amorphous Ga2O3, Ga atom (bonded to 5 O; 3.27 Å from the defect) at an O vacancy (charge +2; the missing O was bonded to 3 Ga; nearest metals Ga at 1.7 Å, Ga at 2.0 Å, Ga at 2.8 Å, Ga at 3.3 Å and Ga at 3.3 Å) / r²SCAN (remark: such values missed their lab check; a learned potential made the glass; includes a lasting rearrangement of the glass) / ⁷¹Ga NMR quadrupolar coupling parameter C_Q: 22.6 MHz / η<sub>Q</sub>: 0.38
amorphous In-Ga-O with In:Ga = 1:5, Ga atom (with a share of the trapped electrons; neighbours O at 1.87, 1.91 and 1.94 Å; nearest metal Ga at 2.47 Å; 1.45 Å from the defect) at an O vacancy (charge 0; the missing O was bonded to 3 Ga; nearest metals Ga at 1.4 Å, Ga at 1.7 Å, Ga at 2.1 Å, Ga at 3.1 Å and Ga at 3.6 Å) / r²SCAN (remark: such values missed their lab check; a learned potential made the glass) / ⁷¹Ga NMR quadrupolar coupling parameter C_Q: -21.0 MHz / η<sub>Q</sub>: 0.82
amorphous Ga-Zn oxide (Ga:Zn = 1:2), Ga atom (bonded to 4 O; 3.36 Å from the defect) at interstitial H (charge +1; as a hydroxyl; nearest metals Zn at 2.4 Å, Zn at 2.5 Å, Ga at 2.6 Å, Zn at 2.7 Å and Ga at 3.4 Å) / r²SCAN (remark: such values missed their lab check; a learned potential made the glass; includes a lasting rearrangement of the glass; the sign means little, as η is near 1) / ⁷¹Ga NMR quadrupolar coupling parameter C_Q: -19.5 MHz / η<sub>Q</sub>: 0.98
amorphous oxide with a metal composition of In:Ga:Zn = 1:4:1, Ga atom (bonded to 4 O at 1.82 to 1.85 Å) (the lower in coupling of 2 such), non-defective cell, melt-quench realization 4 / r²SCAN (remark: such values missed their lab check; a learned potential made the glass) / ⁷¹Ga NMR quadrupolar coupling parameter C_Q: -11.7 MHz / η<sub>Q</sub>: 0.09
amorphous In-Ga-O with In:Ga = 3:1, Ga atom (neighbours O at 1.83, 1.91, 1.93, 1.96 and 2.16 Å; nearest metal In at 3.13 Å; 2.69 Å from the defect) at interstitial H (charge +1; as a hydroxyl; nearest metals In at 2.6 Å, Ga at 2.6 Å, Ga at 2.7 Å, In at 2.9 Å and In at 2.9 Å) / LAK on r2SCAN geometries (remark: such values missed their lab check; a learned potential made the glass) / ⁷¹Ga NMR quadrupolar coupling parameter C_Q: 16.3 MHz / η<sub>Q</sub>: 0.29
amorphous In-Ga-Zn oxide (In:Ga:Zn = 1:1:2), Ga atom (bonded to 4 O; 2.74 Å from the defect) at interstitial H (charge -1; as a hydroxyl; nearest metals Zn at 2.5 Å, Zn at 2.6 Å, Ga at 2.7 Å, In at 2.9 Å and Zn at 3.0 Å) / r²SCAN (remark: such values missed their lab check; a learned potential made the glass; metals trap two of the electrons, and in HSE06 such forms are almost never as stable as charge +1; includes a lasting rearrangement of the glass) / ⁷¹Ga NMR quadrupolar coupling parameter C_Q: -7.8 MHz / η<sub>Q</sub>: 0.74
amorphous In-Ga-Zn oxide (In:Ga:Zn = 1:3:2), Ga atom (bonded to 4 O; 3.77 Å from the defect) at an O vacancy (charge 0; the missing O was bonded to 2 Ga and 1 Zn; nearest metals Ga at 1.5 Å, Ga at 1.6 Å, Zn at 1.9 Å, Ga at 3.5 Å and Zn at 3.5 Å) / r²SCAN (remark: such values missed their lab check; a learned potential made the glass) / ⁷¹Ga NMR quadrupolar coupling parameter C_Q: -11.4 MHz / η<sub>Q</sub>: 0.77
amorphous In-Ga-O with In:Ga = 2:1, Ga atom (neighbours O at 1.82, 1.86 and 1.94 Å; H at 1.66 Å; nearest metal In at 3.16 Å; 1.66 Å from the defect) at an O vacancy holding one H (charge +1; as H on metal; the missing O was bonded to 2 In and 1 Ga; nearest metals Ga at 1.9 Å, In at 2.1 Å, In at 2.4 Å, Ga at 3.0 Å and In at 3.1 Å) / LAK on r2SCAN geometries (remark: such values missed their lab check; a learned potential made the glass) / ⁷¹Ga NMR quadrupolar coupling parameter C_Q: 24.1 MHz / η<sub>Q</sub>: 0.61
amorphous phase of InGaZnO<sub>4</sub> (270 K/ps quench), Ga atom (bonded to 4 O; to 5 O without the defect; 1.95 Å from the defect) at an O vacancy (charge +2; the missing O was bonded to 1 In and 2 Ga; nearest metals Ga at 2.0 Å, In at 2.1 Å, In at 2.8 Å, Ga at 3.0 Å and Ga at 3.1 Å) / r²SCAN (remark: such values missed their lab check; a learned potential made the glass) / ⁷¹Ga NMR quadrupolar coupling parameter C_Q: -20.0 MHz / η<sub>Q</sub>: 0.70
amorphous Ga-Zn-O with Ga:Zn = 5:1, Ga atom (bonded to 4 O; to 5 O without the defect; 2.41 Å from the defect) at an O vacancy (charge +2; the missing O was bonded to 3 Ga; nearest metals Ga at 2.2 Å, Ga at 2.4 Å, Ga at 2.5 Å, Ga at 2.5 Å and Ga at 2.8 Å) / HSE06 on r2SCAN geometries (remark: such values missed their lab check; a learned potential made the glass; includes a lasting rearrangement of the glass) / ⁷¹Ga NMR quadrupolar coupling parameter C_Q: 12.8 MHz
amorphous In-Ga-Zn oxide (In:Ga:Zn = 2:1:1), Ga atom (bonded to 4 O at 1.81 to 1.95 Å) (the lower in coupling of 2 such), defect-free, quenched sample 8 / HSE06 on r2SCAN geometries (remark: such values missed their lab check; a learned potential made the glass) / ⁷¹Ga NMR quadrupolar coupling parameter C_Q: 16.1 MHz
amorphous In-Ga-Zn oxide (In:Ga:Zn = 3:2:1), Ga atom (bonded to 4 O; 3.96 Å from the defect) at interstitial H (charge -1; as H on metal; nearest metals Zn at 1.6 Å, In at 1.9 Å, In at 2.8 Å, Ga at 3.1 Å and In at 3.4 Å) / HSE06 on r2SCAN geometries (remark: such values missed their lab check; a learned potential made the glass; usually not the lowest form at this charge; includes a lasting rearrangement of the glass) / ⁷¹Ga NMR quadrupolar coupling parameter C_Q: 17.3 MHz
amorphous In-Ga-O with In:Ga = 1:2, Ga atom (bonded to 4 O; 3.52 Å from the defect) at an O vacancy (charge 0; the missing O was bonded to 2 In and 1 Ga; nearest metals In at 1.6 Å, Ga at 1.8 Å, In at 2.7 Å, Ga at 3.0 Å and Ga at 3.3 Å) / HSE06 on r2SCAN geometries (remark: such values missed their lab check; a learned potential made the glass) / ⁷¹Ga NMR quadrupolar coupling parameter C_Q: 16.2 MHz
amorphous In-Ga-Zn oxide (In:Ga:Zn = 1:3:6), Ga atom (bonded to 4 O; 2.96 Å from the defect) at an O vacancy (charge +2; the missing O was bonded to 1 Ga and 2 Zn; nearest metals Zn at 2.3 Å, Zn at 2.4 Å, Zn at 2.9 Å, Ga at 3.0 Å and Ga at 3.1 Å) / LAK on r2SCAN geometries (remark: such values missed their lab check; a learned potential made the glass; includes a lasting rearrangement of the glass) / ⁷¹Ga NMR quadrupolar coupling parameter C_Q: 8.7 MHz
amorphous oxide with a metal composition of In:Ga:Zn = 2:3:1, Ga atom (bonded to 4 O; 3.18 Å from the defect) at an O vacancy (charge 0; the missing O was bonded to 2 Ga and 1 Zn; nearest metals Ga at 0.9 Å, Ga at 2.0 Å, Zn at 2.2 Å, Zn at 2.9 Å and Ga at 3.2 Å) / LAK on r2SCAN geometries (remark: such values missed their lab check; a learned potential made the glass; includes a lasting rearrangement of the glass) / ⁷¹Ga NMR quadrupolar coupling parameter C_Q: 15.6 MHz
amorphous oxide with a metal composition of In:Ga:Zn = 1:2:1, Ga atom (bonded to 5 O at 1.81 to 2.07 Å), non-defective cell, melt-quench realization 7 / r²SCAN (remark: such values missed their lab check; a learned potential made the glass) / ⁷¹Ga NMR quadrupolar coupling parameter C_Q: 18.8 MHz / η<sub>Q</sub>: 0.70